{"formula": "Zr0.875Hf0.125SiO4", "sg": "I4_1/amd", "case": "disordered solid solution", "xc": "r2SCAN", "average Hf–O nearest-neighbor distance [Å]": 2.19, "average Zr–O nearest-neighbor distance [Å]": 2.21}
{"formula": "Cu3AsS0.417Se3.583", "sg": "I-42m", "case": "disordered solid solution", "xc": "r2SCAN", "average Cu–S nearest-neighbor distance [Å]": 2.26, "average Cu–Se nearest-neighbor distance [Å]": 2.39, "average As–S nearest-neighbor distance [Å]": 2.34, "average As–Se nearest-neighbor distance [Å]": 2.45}
{"formula": "RhIn0.233Ga0.767", "sg": "Pm-3m", "case": "random alloy", "xc": "r2SCAN", "average Rh–In nearest-neighbor distance [Å]": 2.71, "average Rh–Ga nearest-neighbor distance [Å]": 2.63}
{"formula": "Co1.5Ni0.5GeO4", "sg": "Fd-3m", "case": "disordered solid solution", "xc": "r2SCAN+U", "average Ni–O nearest-neighbor distance [Å]": 2.07, "average Co–O nearest-neighbor distance [Å]": 2.09}
{"formula": "Ga0.25In0.75Se", "sg": "P6_3/mmc", "case": "disordered solid solution", "xc": "r2SCAN+rVV10", "average NN distance d(In–In) [Å]": 2.77, "average In–Ga nearest-neighbor distance [Å]": 2.63, "average In–Se nearest-neighbor distance [Å]": 2.64, "average NN distance d(Ga–Ga) [Å]": 2.49, "average Ga–Se nearest-neighbor distance [Å]": 2.47}
{"formula": "Ti2In0.25Ga0.75N", "sg": "P63/mmc", "case": "random alloy", "xc": "r2SCAN", "average Ti–In nearest-neighbor distance [Å]": 2.86, "average Ti–Ga nearest-neighbor distance [Å]": 2.81, "average NN distance d(In–In) [Å]": 3.07, "average In–Ga nearest-neighbor distance [Å]": 3.03, "average NN distance d(Ga–Ga) [Å]": 2.99}
{"formula": "Mg2Si0.486Sn0.514", "sg": "Fm-3m", "case": "random alloy", "xc": "r2SCAN", "average Mg–Si nearest-neighbor distance [Å]": 2.79, "average Mg–Sn nearest-neighbor distance [Å]": 2.89}
{"formula": "LaTi0.5Cr1.5Al20", "sg": "Fd-3m", "case": "disordered solid solution", "xc": "r2SCAN", "average Ti–Al nearest-neighbor distance [Å]": 2.70, "average Cr–Al nearest-neighbor distance [Å]": 2.66}
{"formula": "La2Sn0.2Zr1.8O7", "sg": "Fd-3m", "case": "disordered solid solution", "xc": "r2SCAN", "average Sn–O nearest-neighbor distance [Å]": 2.08, "average Zr–O nearest-neighbor distance [Å]": 2.11}
{"formula": "NbS0.5N0.5", "sg": "P-6m2", "case": "disordered solid solution", "xc": "r2SCAN", "average Nb–N nearest-neighbor distance [Å]": 2.33, "average Nb–S nearest-neighbor distance [Å]": 2.46}
{"formula": "Fe1.5Ni0.5GeO4", "sg": "Fd-3m", "case": "disordered solid solution", "xc": "r2SCAN+U", "average Ni–O nearest-neighbor distance [Å]": 2.09, "average Fe–O nearest-neighbor distance [Å]": 2.13}
{"formula": "Ti2Al0.25Sn0.75C", "sg": "P6_3/mmc", "case": "disordered solid solution", "xc": "r2SCAN", "average Ti–Al nearest-neighbor distance [Å]": 2.92, "average Ti–Sn nearest-neighbor distance [Å]": 2.94, "average NN distance d(Al–Al) [Å]": 3.05, "average Al–Sn nearest-neighbor distance [Å]": 3.10, "average NN distance d(Sn–Sn) [Å]": 3.16}
{"formula": "Mg0.75Co0.25F2", "sg": "P4_2/mnm", "case": "disordered solid solution", "xc": "r2SCAN+U", "average Co–F nearest-neighbor distance [Å]": 2.04, "average Mg–F nearest-neighbor distance [Å]": 1.99}
{"formula": "SnTe0.519S1.481", "sg": "P-3m1", "case": "disordered solid solution", "xc": "r2SCAN+rVV10", "average Sn–S nearest-neighbor distance [Å]": 2.60, "average Sn–Te nearest-neighbor distance [Å]": 2.89}
{"formula": "Al0.75Mo0.25P", "sg": "F-43m", "case": "random alloy", "xc": "r2SCAN", "average Al–P nearest-neighbor distance [Å]": 2.37, "average Mo–P nearest-neighbor distance [Å]": 2.43}
{"formula": "TeO1.875S0.125", "sg": "P41212", "case": "random alloy", "xc": "r2SCAN", "average Te–O nearest-neighbor distance [Å]": 2.01, "average Te–S nearest-neighbor distance [Å]": 2.47}